{"compound": "gas-phase dissociation BCl2(iPr-amd) → BCl2 + iPr-amd", "system": "iPr-amd: N,N'-diisopropylacetamidinato", "method": "r²SCAN-D4//ωB97X-D3(BJ)", "remark": "not checked against measurements", "bond dissociation energy at 0 K [eV]": 4.99}
{"compound": "gas-phase dissociation Ni(vtms)(CO)3 → Ni(CO)3 + SiMe3(vinyl)", "system": "vtms: vinyltrimethylsilane", "method": "r²SCAN-D4//ωB97X-D3(BJ)", "remark": "not checked against measurements", "bond dissociation energy at 0 K [eV]": 0.99}
{"compound": "reaction (SiCl3)2O(g) → SiCl3OSiCl2(g) + Cl(g)", "system": "parent molecule: hexachlorodisiloxane", "method": "CCSD(T)//ωB97X-D3(BJ)", "remark": "not checked against measurements", "bond dissociation energy at 0 K [eV]": 4.82}
{"compound": "gas-phase dissociation ScCl2(NHtBu) → ScCl2 + NHtBu", "method": "B2GP-PLYP-D3(BJ)//ωB97X-D3(BJ)", "remark": "not checked against measurements", "bond dissociation energy at 0 K [eV]": 4.40}
{"compound": "gas-phase dissociation Co(CO)(NO)(NMe3) → Co(CO)(NMe3) + NO", "method": "PBE0-D3(BJ)//ωB97X-D3(BJ)", "remark": "not checked against measurements", "bond dissociation energy at 0 K [eV]": 1.87}
{"compound": "the gas-phase dissociation Ru(CO)(tBu-dad) → Ru(CO) + tBu-dad", "system": "tBu-dad: 1,4-di-tert-butyl-1,4-diazabutadiene", "method": "PBE0-D3(BJ)//ωB97X-D3(BJ)", "remark": "not checked against measurements; a ground state's spin is unsure", "bond dissociation energy at 0 K [eV]": 2.76}
{"compound": "gas-phase dissociation AsMe2(tBu) → AsMe(tBu) + CH3", "method": "B2GP-PLYP-D3(BJ)//ωB97X-D3(BJ)", "remark": "not checked against measurements", "bond dissociation energy at 0 K [eV]": 2.69}
{"compound": "gas-phase dissociation RhCp(vtms)(CO) → RhCp(CO) + SiMe3(vinyl)", "system": "vtms: vinyltrimethylsilane", "method": "PBE0-D3(BJ)//ωB97X-D3(BJ)", "remark": "not checked against measurements; a ground state's spin is unsure", "bond dissociation energy at 0 K [eV]": 2.13}
{"compound": "isolated W(CO)5(thf) complex splitting into W(CO)5 and THF", "system": "thf: tetrahydrofuran", "method": "PBE0-D3(BJ)//ωB97X-D3(BJ)", "remark": "not checked against measurements", "bond dissociation energy at 0 K [eV]": 1.26}
{"compound": "gas-phase dissociation SeMe(OSiMe3) → SeMe + OSiMe3", "method": "B2GP-PLYP-D3(BJ)//ωB97X-D3(BJ)", "remark": "not checked against measurements", "bond dissociation energy at 0 K [eV]": 2.83}
{"compound": "the gas-phase dissociation VH(OEt)3 → VH(OEt)2 + OEt", "method": "r²SCAN-D4//ωB97X-D3(BJ)", "remark": "not checked against measurements; a structure keeps a stray imaginary mode", "bond dissociation energy at 0 K [eV]": 3.51}
{"compound": "the gas-phase dissociation MoF5(hmds) → MoF5 + hmds", "system": "hmds: bis(trimethylsilyl)amido", "method": "ωB97M-V//ωB97X-D3(BJ)", "remark": "not checked against measurements", "bond dissociation energy at 0 K [eV]": 2.32}
{"compound": "gas-phase dissociation CoF(iPr-amd) → CoF + iPr-amd", "system": "iPr-amd: N,N'-diisopropylacetamidinato", "method": "B2GP-PLYP-D3(BJ)//ωB97X-D3(BJ)", "remark": "not checked against measurements; a ground state's spin is unsure", "bond dissociation energy at 0 K [eV]": 4.41}
{"compound": "the gas-phase dissociation Pt(CO)2(PMe3) → Pt(CO)2 + PMe3", "method": "r²SCAN-D4//ωB97X-D3(BJ)", "remark": "not checked against measurements", "bond dissociation energy at 0 K [eV]": 1.59}
{"compound": "gas-phase dissociation LaCl2(OEt) → LaCl2 + OEt", "method": "ωB97M-V//ωB97X-D3(BJ)", "remark": "not checked against measurements; a structure keeps a stray imaginary mode", "bond dissociation energy at 0 K [eV]": 5.02}
{"compound": "the gas-phase dissociation IrMe(CO)3 → Ir(CO)3 + CH3", "method": "CCSD(T)//ωB97X-D3(BJ)", "remark": "not checked against measurements", "bond dissociation energy at 0 K [eV]": 2.86}
{"compound": "gas-phase dissociation SbMe2(tBu) → SbMe2 + tBu", "method": "ωB97M-V//ωB97X-D3(BJ)", "remark": "not checked against measurements", "bond dissociation energy at 0 K [eV]": 2.15}
{"compound": "gas-phase dissociation Co(CO)2(NO)(SMe2) → Co(CO)(NO)(SMe2) + CO", "method": "B2GP-PLYP-D3(BJ)//ωB97X-D3(BJ)", "remark": "not checked against measurements", "bond dissociation energy at 0 K [eV]": 1.39}
{"compound": "gas-phase dissociation NbF5(SMe2) → NbF4(SMe2) + F", "method": "PBE0-D3(BJ)//ωB97X-D3(BJ)", "remark": "not checked against measurements", "bond dissociation energy at 0 K [eV]": 5.23}
{"compound": "the gas-phase dissociation SbCl3(OMe2) → SbCl2(OMe2) + Cl", "method": "r²SCAN-D4//ωB97X-D3(BJ)", "remark": "not checked against measurements", "bond dissociation energy at 0 K [eV]": 3.44}
{"compound": "gas-phase dissociation Co(acac)(C4H6) → Co(C4H6) + acac", "system": "acac: acetylacetonato, ligand: butadiene", "method": "B2GP-PLYP-D3(BJ)//ωB97X-D3(BJ)", "remark": "not checked against measurements; a ground state's spin is unsure", "bond dissociation energy at 0 K [eV]": 4.45}
{"compound": "gas-phase dissociation Zr(NHMe)(NMe2)3 → Zr(NMe2)3 + NHMe", "method": "r²SCAN-D4//ωB97X-D3(BJ)", "remark": "not checked against measurements", "bond dissociation energy at 0 K [eV]": 3.72}
{"compound": "the gas-phase dissociation P(NH2)(NHtBu)2 → P(NH2)(NHtBu) + NHtBu", "method": "ωB97M-V//ωB97X-D3(BJ)", "remark": "not checked against measurements", "bond dissociation energy at 0 K [eV]": 3.28}
{"compound": "reaction AsH2(NiPr2)(g) → AsH(NiPr2)(g) + H(g)", "method": "PBE0-D3(BJ)//ωB97X-D3(BJ)", "remark": "not checked against measurements", "bond dissociation energy at 0 K [eV]": 2.64}
{"compound": "gas-phase dissociation MgH(NEt2) → Mg(NEt2) + H", "method": "ωB97M-V//ωB97X-D3(BJ)", "remark": "not checked against measurements", "bond dissociation energy at 0 K [eV]": 3.15}
{"compound": "the gas-phase dissociation Mn(OH)(hfac) → Mn(OH) + hfac", "system": "hfac: hexafluoroacetylacetonato", "method": "B2GP-PLYP-D3(BJ)//ωB97X-D3(BJ)", "remark": "not checked against measurements", "bond dissociation energy at 0 K [eV]": 4.89}
{"compound": "gas-phase dissociation As(OEt)3 → As(OEt)2 + OEt", "method": "CCSD(T)//ωB97X-D3(BJ)", "remark": "not checked against measurements; a structure keeps a stray imaginary mode", "bond dissociation energy at 0 K [eV]": 3.44}
{"compound": "gas-phase dissociation SeMe(NHtBu) → Se(NHtBu) + CH3", "method": "CCSD(T)//ωB97X-D3(BJ)", "remark": "not checked against measurements", "bond dissociation energy at 0 K [eV]": 2.29}
{"compound": "gas-phase dissociation Te(OH)(OtBu) → Te(OH) + OtBu", "method": "CCSD(T)//ωB97X-D3(BJ)", "remark": "not checked against measurements", "bond dissociation energy at 0 K [eV]": 2.57}
{"compound": "gas-phase dissociation Ge(hmds)(OH) → Ge(hmds) + OH", "system": "hmds: bis(trimethylsilyl)amido", "method": "ωB97M-V//ωB97X-D3(BJ)", "remark": "not checked against measurements", "bond dissociation energy at 0 K [eV]": 4.38}
{"compound": "the gas-phase dissociation Sc(OH)(OEt)2 → Sc(OEt)2 + OH", "method": "PBE0-D3(BJ)//ωB97X-D3(BJ)", "remark": "not checked against measurements", "bond dissociation energy at 0 K [eV]": 5.21}
{"compound": "gas-phase dissociation TeH(OtBu) → TeH + OtBu", "method": "B2GP-PLYP-D3(BJ)//ωB97X-D3(BJ)", "remark": "not checked against measurements", "bond dissociation energy at 0 K [eV]": 2.13}